Simulation summary

non-crystalline (TiO2)0.83(Nb2O5)0.17 was studied in r2SCAN+rVV10 (remark: a learned potential made the glass), where its Cahill-Pohl minimum thermal conductivity at 300 K equals 1.1 W/(m K), its Cahill-Pohl minimum thermal conductivity at high temperature equals 1.2 W/(m K), its longitudinal speed of sound equals 5.67 km/s and its transverse speed of sound equals 3.07 km/s. Within r2SCAN+rVV10, non-crystalline (B2O3)0.406(CaO)0.551(Al2O3)0.043 (remark: a learned potential made the glass) is found to have a Cahill-Pohl minimum thermal conductivity at 300 K of 1.1 W/(m K), a Cahill-Pohl minimum thermal conductivity at high temperature of 1.3 W/(m K), a longitudinal speed of sound of 6.06 km/s and a transverse speed of sound of 3.12 km/s.